Calculated properties

r2SCAN+rVV10 run on 2×1-reconstructed Si(001) with rebonded SB steps, otherwise H-terminated, reaction SiH4(g) → SiH3* + H* (dissociative adsorption) at the two atoms of the upper terrace's last dimer (bare Si and bare Si), 4.73 nm² cell finished: product-state bond length of the newly formed Si–Si bond = 2.34 Å, length of the newly formed H-Si bond in the product = 1.49 Å